{"compound": "near-interfacial V_O defect with one H atom added, a-SiO2 on a-InGaZnO4", "system": "in the amorphous InGaZnO4, 2.2 Å away from interface 1", "method": "HISS", "remark": "one site in one model; the passivant doesn't stay bonded at the defect; not checked against measurements", "binding energy (positive if bound) relative to a free H atom (charge +1 before and after) [eV]": 3.60, "binding energy (positive if bound) relative to a free H atom (Fermi level at the CBM of amorphous InGaZnO4) [eV]": 2.39}
{"compound": "an O vacancy with added H near the interface of SiO2 on the polar faces of 4H-SiC", "system": "0.9 Å into the amorphous SiO2 from interface 1, the Si face, (0001), of 4H-SiC against SiO2", "method": "DFT (r2SCAN)", "remark": "one site in one model; the passivant doesn't stay bonded at the defect; not checked against measurements", "binding energy (positive if bound) relative to a free H atom (charge +2 before and after) [eV]": 1.62, "binding energy (positive if bound) relative to a free H atom (charge 0 before and after) [eV]": 2.31, "binding energy (positive if bound) relative to a free H atom (Fermi level at mid-gap of 4H-SiC) [eV]": 2.31, "binding energy (positive if bound) relative to a free H atom (Fermi level at the CBM of 4H-SiC) [eV]": 2.74}
{"compound": "As dangling bond (backed by one Al, one Ga and one In) with added H near the interface of Al2O3 on As-terminated In0.5Ga0.5As(001)", "system": "interface 2: In0.5Ga0.5As(001)/Al2O3, lower In0.5Ga0.5As face, As termination, 0.8 Å into In0.5Ga0.5As", "method": "HISS", "remark": "one site in one model; the carrier is trapped on other atoms nearby; a lower structure may be missing; not checked against measurements", "binding energy (positive if bound) relative to a free H atom (charge 0 before and after) [eV]": 2.74}
{"compound": "an N dangling bond (backed by three Ga) with added H near the interface of SiO2 on the polar faces of GaN", "system": "1.1 Å into the GaN from interface 2, the N face, (000-1), of GaN against SiO2", "method": "DFT (r2SCAN)", "remark": "one site in one model; a lower structure may be missing; not checked against measurements", "binding energy (positive if bound) relative to a free H atom (charge 0 before and after) [eV]": 4.60, "binding energy (positive if bound) relative to a free H atom (Fermi level at the VBM of GaN) [eV]": 4.60, "binding energy (positive if bound) relative to a free H atom (Fermi level at mid-gap of GaN) [eV]": 4.60, "binding energy (positive if bound) relative to a free H atom (Fermi level at the CBM of GaN) [eV]": 3.56}
{"compound": "Si dangling bond (backed by three O) with added H near the interface of SiO2 on Si(001) (model 4)", "system": "in the amorphous SiO2, 3.8 Å away from interface 1", "method": "HISS", "remark": "one site in one model; a lower structure may be missing; the same calculation in HSE06 missed its lab check", "binding energy (positive if bound) relative to a free H atom (charge 0 before and after) [eV]": 4.34, "binding energy (positive if bound) relative to a free H atom (Fermi level at the VBM of Si) [eV]": 2.89, "binding energy (positive if bound) relative to a free H atom (Fermi level at mid-gap of Si) [eV]": 3.59, "binding energy (positive if bound) relative to a free H atom (Fermi level at the CBM of Si) [eV]": 4.30}
{"compound": "H-decorated W_In defect in the near-interface region of a-Al2O3 on bixbyite In2O3(001)", "system": "at a depth of 6.6 Å from interface 1 in bixbyite In2O3", "method": "HISS", "remark": "one site in one model; the passivant doesn't stay bonded at the defect; an unsure charge correction; not checked against measurements", "binding energy (positive if bound) relative to a free H atom (Fermi level at the VBM of bixbyite In2O3) [eV]": 5.37, "binding energy (positive if bound) relative to a free H atom (Fermi level at mid-gap of bixbyite In2O3) [eV]": 3.59}
{"compound": "N dangling bond (backed by three Ga) with added H near the interface of Al2O3 on Al0.25Ga0.75N(0001)", "system": "depth 1.2 Å in the Al0.25Ga0.75N, N-polar (000-1) face against Al2O3, interface 2", "method": "DFT (r2SCAN)", "remark": "one site in one model; a lower structure may be missing; not checked against measurements", "binding energy (positive if bound) relative to a free H atom (charge 0 before and after) [eV]": 4.77, "binding energy (positive if bound) relative to a free H atom (Fermi level at the VBM of Al0.25Ga0.75N) [eV]": 4.77, "binding energy (positive if bound) relative to a free H atom (Fermi level at mid-gap of Al0.25Ga0.75N) [eV]": 4.31, "binding energy (positive if bound) relative to a free H atom (Fermi level at the CBM of Al0.25Ga0.75N) [eV]": 2.87}
{"compound": "near-interfacial V_O defect with one H atom added, a-HfO2 on a-In2O3", "system": "in the amorphous HfO2, 2.0 Å away from interface 1", "method": "hybrid DFT (HSE06)", "remark": "one site in one model; a lower structure may be missing; the passivant doesn't stay bonded at the defect; not checked against measurements", "binding energy (positive if bound) relative to a free H atom (Fermi level at the VBM of amorphous In2O3) [eV]": 5.86, "binding energy (positive if bound) relative to a free H atom (Fermi level at mid-gap of amorphous In2O3) [eV]": 4.84, "binding energy (positive if bound) relative to a free H atom (Fermi level at the CBM of amorphous In2O3) [eV]": 3.82}
{"compound": "W on Ga's site with added H near the interface of amorphous Al2O3 on amorphous InGa3Zn2O8", "system": "0.6 Å into the amorphous InGa3Zn2O8 from interface 1", "method": "DFT (r2SCAN)", "remark": "one site in one model; includes a wider rearrangement of the stack; not checked against measurements", "binding energy (positive if bound) relative to a free H atom (charge +2 before and after) [eV]": 2.93}
{"compound": "an N dangling bond (backed by three Ga) with added H near the interface of Al2SiO5 on GaN(0001)", "system": "1.2 Å into the GaN from interface 2, the N face, (000-1), of GaN against Al2SiO5", "method": "HISS", "remark": "one site in one model; a lower structure may be missing; not checked against measurements", "binding energy (positive if bound) relative to a free H atom (charge +1 before and after) [eV]": 4.88, "binding energy (positive if bound) relative to a free H atom (charge 0 before and after) [eV]": 4.89, "binding energy (positive if bound) relative to a free H atom (Fermi level at the VBM of GaN) [eV]": 5.24, "binding energy (positive if bound) relative to a free H atom (Fermi level at mid-gap of GaN) [eV]": 4.89, "binding energy (positive if bound) relative to a free H atom (Fermi level at the CBM of GaN) [eV]": 2.92}
{"compound": "an O vacancy with added H near the interface of amorphous HfO2 on amorphous InGaZn4O7", "system": "5.4 Å into the amorphous HfO2 from interface 1", "method": "hybrid DFT (HSE06)", "remark": "one site in one model; the defect moves or rebonds away from this site; a lower structure may be missing; the passivant doesn't stay bonded at the defect; not checked against measurements", "binding energy (positive if bound) relative to a free H atom (Fermi level at the VBM of amorphous InGaZn4O7) [eV]": 5.90, "binding energy (positive if bound) relative to a free H atom (Fermi level at mid-gap of amorphous InGaZn4O7) [eV]": 4.67, "binding energy (positive if bound) relative to a free H atom (Fermi level at the CBM of amorphous InGaZn4O7) [eV]": 3.43}
{"compound": "near-interfacial V_O defect with one H atom added, a-Al2O3 on a-InGaZnO4", "system": "in the amorphous Al2O3, 5.1 Å away from interface 2", "method": "HISS", "remark": "one site in one model; includes a wider rearrangement of the stack; a lower structure may be missing; the passivant doesn't stay bonded at the defect; not checked against measurements", "binding energy (positive if bound) relative to a free H atom (charge +2 before and after) [eV]": -0.49}
{"compound": "Si dangling bond (backed by three N) with added H near the interface of SiO2 on Si3N4 (model 2)", "system": "in the amorphous Si3N4, 5.4 Å away from interface 1", "method": "DFT (r2SCAN)", "remark": "one site in one model; the defect moves or rebonds away from this site; a lower structure may be missing; not checked against measurements", "binding energy (positive if bound) relative to a free H atom (Fermi level at mid-gap of amorphous Si3N4) [eV]": 2.57, "binding energy (positive if bound) relative to a free H atom (Fermi level at the CBM of amorphous Si3N4) [eV]": 0.79}
{"compound": "Sn_In with added H near the a-HfO2/a-In3GaZn2O8 interface", "system": "in the amorphous In3GaZn2O8, 6.6 Å away from interface 1", "method": "hybrid DFT (HSE06)", "remark": "one site in one model; not checked against measurements", "binding energy (positive if bound) relative to a free H atom (Fermi level at the VBM of amorphous In3GaZn2O8) [eV]": 5.12, "binding energy (positive if bound) relative to a free H atom (Fermi level at mid-gap of amorphous In3GaZn2O8) [eV]": 3.98, "binding energy (positive if bound) relative to a free H atom (Fermi level at the CBM of amorphous In3GaZn2O8) [eV]": 2.85}
{"compound": "Si dangling bond (backed by two Ge and one O) with added H near the interface of HfO2/SiO2 on Si0.75Ge0.25(001) strained to Si", "system": "0.4 Å into Si0.75Ge0.25 from interface 4, the lower-side (001) Si0.75Ge0.25–SiO2 interface", "method": "HISS", "remark": "one site in one model; a lower structure may be missing; the same calculation in HSE06 missed its lab check", "binding energy (positive if bound) relative to a free H atom (charge 0 before and after) [eV]": 3.72, "binding energy (positive if bound) relative to a free H atom (Fermi level at the VBM of Si0.75Ge0.25) [eV]": 3.65, "binding energy (positive if bound) relative to a free H atom (Fermi level at mid-gap of Si0.75Ge0.25) [eV]": 3.72, "binding energy (positive if bound) relative to a free H atom (Fermi level at the CBM of Si0.75Ge0.25) [eV]": 3.58}
{"compound": "In dangling bond (backed by two P and one O) with added H near the interface of Al2O3 on In-terminated InP(001)", "system": "distance into InP from interface 1: 0.4 Å (upper cation-terminated (001) face of InP, Al2O3 overlayer)", "method": "HISS", "remark": "one site in one model; a lower structure may be missing; not checked against measurements", "binding energy (positive if bound) relative to a free H atom (charge 0 before and after) [eV]": 2.85, "binding energy (positive if bound) relative to a free H atom (Fermi level at the CBM of InP) [eV]": 2.85}
{"compound": "Al on In's site with added H near the interface of amorphous Al2O3 on amorphous In3GaZn2O8", "system": "2.3 Å into the amorphous In3GaZn2O8 from interface 1", "method": "HISS", "remark": "one site in one model; not checked against measurements", "binding energy (positive if bound) relative to a free H atom (charge +1 before and after) [eV]": 5.34, "binding energy (positive if bound) relative to a free H atom (charge 0 before and after) [eV]": 1.86, "binding energy (positive if bound) relative to a free H atom (Fermi level at the VBM of amorphous In3GaZn2O8) [eV]": 3.61, "binding energy (positive if bound) relative to a free H atom (Fermi level at mid-gap of amorphous In3GaZn2O8) [eV]": 5.07, "binding energy (positive if bound) relative to a free H atom (Fermi level at the CBM of amorphous In3GaZn2O8) [eV]": 3.47}
{"compound": "SiO2 on Si0.75Ge0.25(110) strained to Si", "system": "Si dangling bond (backed by three Si, a centre of the Pb family) with added H near the interface, 0.8 Å into the Si0.75Ge0.25 from interface 2", "method": "DFT (r2SCAN)", "remark": "one site in one model; a lower structure may be missing; the same calculation in HSE06 missed its lab check", "binding energy (positive if bound) relative to a free H atom (charge 0 before and after) [eV]": 3.37, "binding energy (positive if bound) relative to a free H atom (Fermi level at the VBM of Si0.75Ge0.25) [eV]": 3.37, "binding energy (positive if bound) relative to a free H atom (Fermi level at mid-gap of Si0.75Ge0.25) [eV]": 3.37, "binding energy (positive if bound) relative to a free H atom (Fermi level at the CBM of Si0.75Ge0.25) [eV]": 3.37}
{"compound": "Si_Zn with added H near the a-Al2O3/a-InGaZn4O7 interface", "system": "in the amorphous InGaZn4O7, 2.6 Å away from interface 1", "method": "hybrid DFT (HSE06)", "remark": "one site in one model; includes a wider rearrangement of the stack; not checked against measurements", "binding energy (positive if bound) relative to a free H atom (Fermi level at the VBM of amorphous InGaZn4O7) [eV]": 4.67, "binding energy (positive if bound) relative to a free H atom (Fermi level at mid-gap of amorphous InGaZn4O7) [eV]": 3.44}
{"compound": "an As dangling bond (backed by two Ga and one As) with added H near the interface of Al2O3 on As-terminated GaAs(001)", "system": "1.2 Å into the GaAs from interface 2, the lower As-terminated (001) face of GaAs against Al2O3", "method": "DFT (r2SCAN)", "remark": "one site in one model; a lower structure may be missing; not checked against measurements", "binding energy (positive if bound) relative to a free H atom (Fermi level at the VBM of GaAs) [eV]": 2.26, "binding energy (positive if bound) relative to a free H atom (Fermi level at mid-gap of GaAs) [eV]": 1.83, "binding energy (positive if bound) relative to a free H atom (Fermi level at the CBM of GaAs) [eV]": 1.40}